Simulation summary

MnSnO4 [P2_1/c] | r2SCAN+U | density 6.17 g/cm³ | energy above competing phases 42 meV/atom
CoGaNbO6 [P312] | r2SCAN+U | largest atomic moment 0.91 μB | magnetisation 0.00 T | lead of parallel spins over the best other order -14 meV per magnetic atom
CaY2O4 [Fd-3m] | r2SCAN meta-GGA | formation energy -3.6 eV per atom
SnVO3F [Pmn2_1] | r2SCAN+rVV10 | formation energy -2.4 eV per atom
HfIn [Pbcm], nonmagnetic calculation | r2SCAN meta-GGA | formation energy -0.2 eV per atom
Pd2S [I4_1/a] | r2SCAN+rVV10 | net magnetic moment 0.0 μB per atom
InCrBr7 [P-1] | r2SCAN+U+rVV10 | density 4.54 g/cm³ | energy above competing phases 15 meV/atom
cubic dicalcium silicide | r2SCAN, under hydrostatic pressure | bulk modulus under hydrostatic pressure 39 GPa